First-principles data

trigonal Ge₃N₄ (germanium(IV) nitride) (space group P31c, trigonal), Ge-site Re (site 2 of 2), sublattice concentration 1/12 by HSE (remark: doubtful: two programs disagree under PBEsol) → largest spin moment on one atom 0.490 μB
monoclinic Mg₂VBr₆ (space group C2/m, monoclinic), two-dimensional structure, 1L by HSE06+D3(BJ) → largest spin moment on one atom 2.680 μB
trigonal TlMnAlF₆ (space group P312, trigonal) by DFT-LDA → largest spin moment on one atom 4.860 μB
Fe2HfF8 (space group I-42m), (110) surface, 7.0 Å film by r²SCAN+rVV10 → largest spin moment on one atom 3.540 μB
rhombohedral LiCrSe₂(11-20) (space group R-3m, rhombohedral), 14.6-Å-thick slab by r²SCAN → largest spin moment on one atom 3.106 μB
orthorhombic WV₂IrO₈ (space group Imm2, orthorhombic) by HSE → largest spin moment on one atom 1.435 μB
NiGeO3 (space group R-3) by HSE → largest spin moment on one atom 1.746 μB
NaNdSe2 (space group R-3m) by HSE → largest spin moment on one atom 2.995 μB
TiRhCoSn (space group F-43m), (110) surface, 6.5 Å film by r²SCAN (remark: not the ground state; doubtful) → largest spin moment on one atom 1.611 μB
YMnSiN, (100) slab, ca. 7 Å thick, in the ordered crystal's own setting by HISS → largest spin moment on one atom 3.942 μB
monoclinic Rb₂NaMnO₄(010) (space group P2₁/m, monoclinic), 8.9-Å-thick slab by HSEsol → largest spin moment on one atom 1.634 μB
tetragonal RbMnCl₂Br (space group I4/mcm, tetragonal) by GGA-PBEsol → largest spin moment on one atom 4.303 μB